First-principles data

Au1 C2 Rb1 (No. 131) | LDA (remark: doubtful: it relaxed to a cell whose proportions differ from the given one's by over 8%) | average high-frequency dielectric constant: 4.568 | long-wavelength refractive index n∞ averaged over polarisation directions: 2.137 | extraordinary minus ordinary refractive index: -0.393